Calculated properties

C24H18N10O10 [P-1] by r2SCAN+rVV10 → density-of-states mass of conduction electrons 4.5 m₀, 300 K effective density of conduction-band states NC 2.4e+20 per cm³, energy offset of the second conduction band from the first 0.03 eV, m*_DOS,h 18 m₀, NV (300 K) 1.9e+21 per cm³, valence-band separation Ev1 − Ev2 0.59 eV
Sc3Zr [Pmmn] by DFT (r2SCAN) → μ_Zr 0.38 μB